LaCu₂P₂ (1 0 0) surface (space group #139), slab thickness = 3.9 Å; DFT (PBEsol); surface energy 1.22 J m-2
HfZr₆In (space group #187), tantalum-for-zirconium substitution (site 1 of 2), 5.56% Ta substitution; hybrid DFT (HSE06); density of states within about 0.4 eV of the Fermi energy 0.632 states/eV per atom
Nb₈Mn (1 0 0) surface (space group #139), slab thickness = 4.8 Å; optPBE-vdW; vacuum work function 3.91 eV
Hf₃Ir₂Au₃ (space group #189), cadmium-for-gold substitution, substitution level 1/9; DFT (r2SCAN); lattice constant a 7.308 angstrom; cell length c 3.170 angstrom; mean dopant-site bond length (CN = 12) 3.066 angstrom; relative change in mean atomic volume 0.742 %
HfIr₅Al₄ (1 1 0) surface (space group #123), slab thickness = 4.2 Å; DFT (PBEsol); surface energy 2.46 J m-2
NaCoF3 (space group Pnma), (100) surface, 8.4 Å film; hybrid DFT (HSE06) (remark: not the ground state); maximum spin magnetic moment on a single atom 2.740 μ_B
La₂ScTaO₇ (space group #74), tin-for-scandium substitution, substitution level 1/4; SevenNet-l3i5 (machine-learned potential); substitution energy 5.55 eV
YMnGe (space group Pnma), neutral Mn vacancy, 24-atom cell; r2SCAN+rVV10; density of states within about 0.4 eV of the Fermi energy 0.548 states/eV per atom; spin polarisation near the Fermi level -10.86 %; total spin magnetic moment of the cell 3.53 μ_B; maximum spin magnetic moment on a single atom 3.953 μ_B